First-principles data

DFT (PBEsol) run on ordered Ba0.5Ca0.5As0.5P0.5 [P3m1, trigonal] finished: Debye temperature derived from elastic moduli = 272.0 K
DFT (PBEsol) run on MgNiSc2 [P4/mmm, tetragonal] finished: Debye temperature derived from elastic moduli = 340.7 K
SevenNet-l3i5 (machine-learned potential) run on ordered PbS0.2Te0.8 [Immm, orthorhombic] finished: Debye temperature derived from elastic moduli = 166.1 K
DFT (PBEsol) run on Br3ClMgRb2 [Immm, orthorhombic] finished: Debye temperature derived from elastic moduli = 167.7 K
DFT (PBEsol) run on Ir2Rh3 [P2_1/m, monoclinic] finished: Debye temperature derived from elastic moduli = 479.4 K
r2SCAN meta-GGA run on CsRbIn2As2O [Cm] finished: Debye temperature derived from elastic moduli = 200.3 K
DFT (PBEsol) run on I4PbTl2 [C2/m, monoclinic] finished: Debye temperature derived from elastic moduli = 72.00 K
SevenNet-l3i5 (machine-learned potential) run on AgAuCrPd [Pmmm, orthorhombic] finished: Debye temperature derived from elastic moduli = 235.1 K